Computed values

| compound | symmetry | case | method | remark | conduction band minimum below the vacuum level [eV] | measured |
|---|---|---|---|---|---|---|
| (11-20) RbAlSbH surface | R3m | 13.1 Å thick | GGA-PBEsol | - | 2.68 | - |
| (001) Ag4TeO5 surface | I4/m | 3.9 Å thick | r²SCAN | - | 5.26 | - |
| Cs2HOCl | - | (010) surface slab, around 9 Å in thickness, indices relative to the ordered structure's axes, outermost Cs exchanged for Tl | r²SCAN | - | 0.85 | - |
| (11-20) CsPbBiCl6 surface | P312 | 11.0 Å thick | HSE | - | 3.37 | - |
| (11-20) InAl3P2As2 surface | R3m | 6.0 Å thick | HSE | - | 4.75 | - |
| (110) chalcopyrite AgGaS2 surface | I-42d | 8.0 Å thick | LDA | - | 4.51 | - |
| (010) Al2O3 surface | P2_1/c | 18.0 Å thick | rSCAN | - | 3.85 | Al2O3 (amorphous): electron affinity = 3 eV |
| (010) Cd5SSe2Te2 surface | Cm | 8.8 Å thick | PBEsol+D3 | - | 4.07 | - |
| (110) CsAlSe2 surface | Ama2 | 8.3 Å thick | N12-SX | - | 2.15 | - |
| (111) vacancy-ordered double perovskite Cs2SnBr6 surface | - | 6.2 Å thick | GGA-PBEsol | - | 4.53 | - |
| ZnVO3 | Cmcm | (010) surface, 10.2 Å film | r²SCAN | - | 4.41 | - |
| (001) SnO2 surface | Pnma | 5.6 Å thick | MVS | - | 6.09 | SnO2 (P42/mnm): electron affinity = 4.8 eV |
| (001) CsYbI3 surface | Pnma | 8.3 Å thick | HSE | 4f levels left out | 2.16 | - |
| HfSn2PtSe8 | Cm | 2D sheet, 1 ML | HLE17 | - | 6.19 | - |
| (010) Cs2SrSn2Se4 surface | C2/m | 8.5 Å thick | r²SCAN+D3(BJ)-ATM | doubtful: the cells may differ in a second way, such as a distortion that only some of them made, so their differences needn't come from the stated change | 2.61 | - |
| (100) ordered CdSe0.6Te0.4 surface | I-4m2 | 4.4 Å thick | HSE | - | 3.44 | - |
| (100) Cs2TlSb surface | Imm2 | 11.5 Å thick | r²SCAN+D3(BJ)-ATM+SOC | - | 1.77 | - |
| (10-10) MgCd3Zn2S6 surface | P31m | 6.0 Å thick | HSE12 | - | 3.29 | - |
| (100) SrTcO3 surface | C2/m | 6.1 Å thick | HLE17 | - | 3.84 | - |
| Ba2TiS3Se | Immm | (010) surface, 12.2 Å film | r²SCAN | - | 4.25 | - |
| (001) RbAuCdS2 surface | Pcca | 10.4 Å thick | GGA-PBEsol | - | 3.06 | - |
| (010) Sr2UCu2S5 surface | C2/m | 7.8 Å thick | HSEsol | - | 3.79 | - |
| (010) Sc3BiS6 surface | P2_1/m | 7.5 Å thick | HSE | - | 3.85 | - |
| (100) BeZn4Se3Te2 surface | Imm2 | 6.1 Å thick | r²SCAN | - | 3.70 | - |
| (110) CaLaAgTe3 surface | P2_1/m | 7.7 Å thick | optB86b-vdW | - | 3.45 | - |
| ScSbSe2Te | - | sheet | MVS | doubtful | 3.84 | - |
| (11-20) GaAl3AsSb3 surface | P3m1 | 8.5 Å thick | LDA | - | 3.99 | - |
| In3GaPSb3 | Cm | (010) surface, 8.8 Å film | GAM | - | 3.69 | - |
| (11-20) MgTi3O6 surface | R-3 | 10.3 Å thick | r²SCAN+rVV10 | - | 3.86 | - |
| (100) Mg2AgAlS4 surface | I-42m | 11.3 Å thick | HSE12s | - | 4.44 | - |
| (100) SrMgZn2F8 surface | Cmmm | 10.1 Å thick | r²SCAN+D3(BJ) | - | 4.26 | - |
| (11-20) CdAl4As4Se surface | R3m | 6.1 Å thick | LDA | - | 5.01 | - |